Computed values

Compound	Symmetry	System	Theory	Remark	(0/-) level relative to the valence band maximum [eV]	(0/-) level's depth below the conduction band minimum [eV]
monoclinic HfO₂	No. 14	N–N complex (N_O–N_O), O sites with 4 Hf ligands, mean bond length 2.20 Å, and 4 Hf ligands, mean bond length 2.20 Å, net spin moment 0 μB when the charge is 0 and 1 μB when it is -1, metastable geometry at charge 0	hybrid DFT (HSE06)	one charge is never the lowest (negative U)	2.74	2.98